DFT results

| Formula | Space group | Method | Result |
|---|---|---|---|
| BiBa3Sb | P21/c, #14 | r2SCAN+rVV10 | Bi-site V_zz -10.3 ×10²¹ V/m²; quadrupole asymmetry parameter for bismuth 0.58; unsigned quadrupole coupling constant (QCC) of Bi 105 MHz; frequency of the uppermost Bi NQR line 17.0 MHz; Sb-site V_zz 7.38 ×10²¹ V/m²; quadrupole asymmetry parameter for antimony 0.36 |
| MnP2S8 | P-1, #2 | r2SCAN+rVV10 | Mn-site V_zz 2.89 ×10²¹ V/m²; quadrupole asymmetry parameter for manganese 0.41; unsigned quadrupole coupling constant (QCC) of Mn 23.0 MHz; frequency of the uppermost Mn NQR line 6.70 MHz; P-site V_zz 2.50 ×10²¹ V/m²; quadrupole asymmetry parameter for phosphorus 0.49 |
| MgSrF4 | Cmcm, #63 | r²SCAN | Sr-site V_zz 8.58 ×10²¹ V/m²; quadrupole asymmetry parameter for strontium 0.56; unsigned quadrupole coupling constant (QCC) of Sr 63.3 MHz; frequency of the uppermost Sr NQR line 10.3 MHz; Mg-site V_zz 1.02 ×10²¹ V/m²; quadrupole asymmetry parameter for magnesium 0.01 |
| Ga4CoSm | Cmcm, #63 | r²SCAN | Co-site V_zz 1.76 ×10²¹ V/m²; quadrupole asymmetry parameter for cobalt 0.65; unsigned quadrupole coupling constant (QCC) of Co 17.8 MHz; frequency of the uppermost Co NQR line 3.66 MHz |
| NiSiAsP2 | Cm, #8 | r²SCAN | Ni-site V_zz 3.05 ×10²¹ V/m²; quadrupole asymmetry parameter for nickel 0.42; unsigned quadrupole coupling constant (QCC) of Ni 11.9 MHz; frequency of the uppermost Ni NQR line 6.14 MHz; Si-site V_zz -3.23 ×10²¹ V/m²; quadrupole asymmetry parameter for silicon 0.10 |
| MnZnBr4 | R-3m, #166 | r2SCAN+U+rVV10 | Zn-site V_zz 0.42 ×10²¹ V/m²; quadrupole asymmetry parameter for zinc 0.01; unsigned quadrupole coupling constant (QCC) of Zn 1.23 MHz; frequency of the uppermost Zn NQR line 0.368 MHz; Mn-site V_zz -0.116 ×10²¹ V/m²; quadrupole asymmetry parameter for manganese 0.44 |
| Y3Rh5B2 | P4/mbm | r²SCAN | B-site V_zz 0.32 ×10²¹ V/m²; quadrupole asymmetry parameter for boron 0.66; unsigned quadrupole coupling constant (QCC) of B 0.312 MHz; frequency of the uppermost B NQR line 0.167 MHz |
| Zn2Cu15Ca2 | R-3m, #166 | r²SCAN | Ca-site V_zz 1.12 ×10²¹ V/m²; quadrupole asymmetry parameter for calcium 0.00; unsigned quadrupole coupling constant (QCC) of Ca 1.11 MHz; frequency of the uppermost Ca NQR line 0.238 MHz; Zn-site V_zz 2.65 ×10²¹ V/m²; quadrupole asymmetry parameter for zinc 0.00 |
| AlZnZr | P63/mmc, #194 | r²SCAN | Zr-site V_zz -11.7 ×10²¹ V/m²; quadrupole asymmetry parameter for zirconium 0.00; unsigned quadrupole coupling constant (QCC) of Zr 49.9 MHz; frequency of the uppermost Zr NQR line 15.0 MHz; Zn-site V_zz 2.94 ×10²¹ V/m²; quadrupole asymmetry parameter for zinc 0.00 |
| C10H8CdN2O2S2 | P21/c, #14 | r2SCAN+rVV10 | O-site V_zz 25.7 ×10²¹ V/m²; quadrupole asymmetry parameter for oxygen 0.36; unsigned quadrupole coupling constant (QCC) of O 15.9 MHz; frequency of the uppermost O NQR line 4.66 MHz; S-site V_zz 19.6 ×10²¹ V/m²; quadrupole asymmetry parameter for sulfur 0.47 |
| YHCl2 | P63/mmc, #194 | r2SCAN+rVV10 | Y-site V_zz 6.19 ×10²¹ V/m²; quadrupole asymmetry parameter for yttrium 0.00; H-site V_zz -0.56 ×10²¹ V/m²; quadrupole asymmetry parameter for hydrogen 0.00; unsigned quadrupole coupling constant (QCC) of H 0.039 MHz; frequency of the uppermost H NQR line 0.029 MHz |
| GaAu2MgSr | I-4m2, #119 | r²SCAN | Sr-site V_zz 4.54 ×10²¹ V/m²; quadrupole asymmetry parameter for strontium 0.00; unsigned quadrupole coupling constant (QCC) of Sr 33.5 MHz; frequency of the uppermost Sr NQR line 5.58 MHz; Mg-site V_zz 0.07 ×10²¹ V/m²; quadrupole asymmetry parameter for magnesium 0.00 |
| K3RbTe2 | P-4m2, #115 | r2SCAN+rVV10 | Rb-site V_zz -0.43 ×10²¹ V/m²; quadrupole asymmetry parameter for rubidium 0.00; unsigned quadrupole coupling constant (QCC) of Rb 1.40 MHz; frequency of the uppermost Rb NQR line 0.699 MHz; Te-site V_zz 2.42 ×10²¹ V/m²; quadrupole asymmetry parameter for tellurium 1 |
| Al6Au12Sr | R-3m, #166 | r²SCAN | Sr-site V_zz -6.73 ×10²¹ V/m²; quadrupole asymmetry parameter for strontium 0.00; unsigned quadrupole coupling constant (QCC) of Sr 49.6 MHz; frequency of the uppermost Sr NQR line 8.27 MHz; Al-site V_zz 1.04 ×10²¹ V/m²; quadrupole asymmetry parameter for aluminum 0.66 |
| Sc4Ru3Al | R-3m | r²SCAN | Al-site V_zz -0.34 ×10²¹ V/m²; quadrupole asymmetry parameter for aluminum 0.00; unsigned quadrupole coupling constant (QCC) of Al 1.21 MHz; frequency of the uppermost Al NQR line 0.364 MHz |
| SnInY4C2 | P-6m2, #187 | r²SCAN | In-site V_zz -34.8 ×10²¹ V/m²; quadrupole asymmetry parameter for indium 0.00; unsigned quadrupole coupling constant (QCC) of In 650 MHz; frequency of the uppermost In NQR line 108 MHz; Sn-site V_zz -41.3 ×10²¹ V/m²; quadrupole asymmetry parameter for tin 0.00 |